Crystal	Symmetry	Functional	Frohlich mass (hole) [m_0]	me* (Fröhlich model) [m_0]
SrS3	P-42_1m	r2SCAN	3.3	0.85
orthorhombic BaSiO3	-	r2SCAN	10	0.44
β-Ga2Se3	Cc	r2SCAN	0.72	0.18
Cd2Ge2AsP3	C2	r2SCAN	0.23	0.080
BS2	P2_1/c	r2SCAN	3.5	1.1
tetragonal LaVO4	I41/amd	r2SCAN	2.4	1.3
Ca3(BO3)2	R-3c	r2SCAN	2.1	0.54
Cu2CdGeSe3S	Cm	r2SCAN	0.67	0.064